{"formula": "amorphous InGaZnO4 quenched at 3 K/ps", "case": "O atom (bonded to 3 In and 1 Ga at 1.82 to 2.43 Å), defect-free, quenched sample 4", "xc": "HSE06 on r²SCAN geometries", "remark": "such values missed their lab check; a learned potential made the glass", "¹⁷O quadrupole coupling C_Q (eQV_zz/h) [MHz]": 4.42}
{"formula": "a-InGaZnO (In:Ga:Zn = 1:1:4)", "case": "O atom (bonded to 2 In and 1 Ga at 1.82 to 2.19 Å), defect-free, quenched sample 1", "xc": "LAK on r²SCAN geometries", "remark": "such values missed their lab check; a learned potential made the glass", "¹⁷O quadrupole coupling C_Q (eQV_zz/h) [MHz]": 3.91}
{"formula": "a-InGaZnO (In:Ga:Zn = 2:3:1)", "case": "O atom (bonded to 1 In, 2 Ga and 1 Zn; 3.96 Å from the defect) at an O vacancy holding two H (charge +2; as one H on metal and a hydroxyl; the missing O was bonded to 2 In, 1 Ga and 1 Zn; nearest metals Ga at 1.8 Å, In at 2.2 Å, Zn at 2.5 Å, In at 2.5 Å and In at 3.6 Å)", "xc": "DFT (r2SCAN)", "remark": "such values missed their lab check; a learned potential made the glass", "¹⁷O quadrupole coupling C_Q (eQV_zz/h) [MHz]": 3.08, "η (EFG)": 0.84}
{"formula": "amorphous In-Ga-Zn oxide (In:Ga:Zn = 4:2:3)", "case": "O atom (bonded to 2 In and 2 Zn; 3.68 Å from the defect) at interstitial H (charge -1; as H on metal; nearest metals Ga at 1.8 Å, In at 1.8 Å, Zn at 2.5 Å, In at 2.8 Å and Ga at 2.8 Å)", "xc": "HSE06 on r²SCAN geometries", "remark": "such values missed their lab check; a learned potential made the glass; usually not the lowest form at this charge", "¹⁷O quadrupole coupling C_Q (eQV_zz/h) [MHz]": 2.40}
{"formula": "amorphous In-Zn oxide (In:Zn = 1:1)", "case": "O atom (bonded to 3 In and 1 Zn; 3.15 Å from the defect) at an O vacancy (charge +2; the missing O was bonded to 4 In; nearest metals In at 2.3 Å, In at 2.3 Å, In at 2.3 Å, In at 2.5 Å and In at 3.3 Å)", "xc": "LAK on r²SCAN geometries", "remark": "such values missed their lab check; a learned potential made the glass; the structure isn't a minimum in HSE06; includes a lasting rearrangement of the glass", "¹⁷O quadrupole coupling C_Q (eQV_zz/h) [MHz]": -1.37}
{"formula": "a-InGaZnO (In:Ga:Zn = 2:1:2)", "case": "O atom (bonded to 2 In and 2 Zn; 3.47 Å from the defect) at an O vacancy (charge 0; the missing O was bonded to 2 In and 2 Zn; nearest metals Zn at 1.8 Å, In at 1.9 Å, Zn at 2.2 Å, In at 2.5 Å and In at 2.9 Å)", "xc": "LAK on r²SCAN geometries", "remark": "such values missed their lab check; a learned potential made the glass; it may ionize in a larger cell; the sign means little, as η is near 1", "¹⁷O quadrupole coupling C_Q (eQV_zz/h) [MHz]": -2.63}
{"formula": "amorphous oxide of Ga and Zn in the atomic ratio 2:1", "case": "O atom (bonded to 2 Ga and 2 Zn; to 2 Ga and 1 Zn without the defect; 2.89 Å from the defect) at an O vacancy (charge +2; the missing O was bonded to 2 Ga and 2 Zn; nearest metals Ga at 1.8 Å, Zn at 2.3 Å, Zn at 2.6 Å, Ga at 2.6 Å and Zn at 3.0 Å)", "xc": "LAK on r²SCAN geometries", "remark": "such values missed their lab check; a learned potential made the glass; includes a lasting rearrangement of the glass", "¹⁷O quadrupole coupling C_Q (eQV_zz/h) [MHz]": 3.41}
{"formula": "amorphous In-Ga oxide (In:Ga = 1:2)", "case": "O atom (bonded to 1 In and 2 Ga; 3.22 Å from the defect) (the lower in coupling of 2 such) at an O vacancy holding one H (charge +1; as H on metal; the missing O was bonded to 1 In and 2 Ga; nearest metals Ga at 1.9 Å, Ga at 2.0 Å, In at 2.3 Å, In at 3.3 Å and Ga at 3.5 Å)", "xc": "HSE06 on r²SCAN geometries", "remark": "such values missed their lab check; a learned potential made the glass", "¹⁷O quadrupole coupling C_Q (eQV_zz/h) [MHz]": -5.53}
{"formula": "a-InGaZnO (In:Ga:Zn = 2:1:1)", "case": "O atom (bonded to 2 In and 2 Zn; 2.94 Å from the defect) at an O vacancy (charge 0; the missing O was bonded to 4 In; nearest metals In at 1.9 Å, In at 2.2 Å, In at 2.6 Å, In at 2.7 Å and Zn at 3.2 Å)", "xc": "LAK on r²SCAN geometries", "remark": "such values missed their lab check; a learned potential made the glass", "¹⁷O quadrupole coupling C_Q (eQV_zz/h) [MHz]": 2.82}
{"formula": "a-InGaZnO (In:Ga:Zn = 1:3:2)", "case": "O atom (of a hydroxyl; neighbours Zn at 2.13 Å (which has 4 O), In at 2.24 Å (5 O), In at 2.31 Å (5 O); H at 0.974 Å; 0.97 Å from the defect) at interstitial H (charge -1; as a hydroxyl; nearest metals Zn at 2.6 Å, In at 2.6 Å, In at 2.7 Å, Ga at 3.0 Å and Ga at 3.1 Å)", "xc": "HSE06 on r²SCAN geometries", "remark": "such values missed their lab check; a learned potential made the glass; metals trap two of the electrons, and in HSE06 such forms are almost never as stable as charge +1", "¹⁷O quadrupole coupling C_Q (eQV_zz/h) [MHz]": -5.67, "η (EFG)": 0.18}
{"formula": "amorphous oxide of In and Ga in the atomic ratio 1:1", "case": "O atom (bonded to 4 In at 2.08 to 2.23 Å), defect-free, quenched sample 1", "xc": "r²SCAN with semicore states", "remark": "such values missed their lab check; a learned potential made the glass", "¹⁷O quadrupole coupling C_Q (eQV_zz/h) [MHz]": 1.35}
{"formula": "a-InGaZnO (In:Ga:Zn = 1:2:1)", "case": "O atom (bonded to 1 In, 1 Ga and 2 Zn; 3.14 Å from the defect) at interstitial H (charge -1; as a hydroxyl; nearest metals Ga at 2.5 Å, Ga at 2.6 Å, Ga at 2.6 Å, Ga at 2.6 Å and In at 2.6 Å)", "xc": "HSE06 on r²SCAN geometries", "remark": "such values missed their lab check; a learned potential made the glass; metals trap two of the electrons, and in HSE06 such forms are almost never as stable as charge +1", "¹⁷O quadrupole coupling C_Q (eQV_zz/h) [MHz]": -2.52}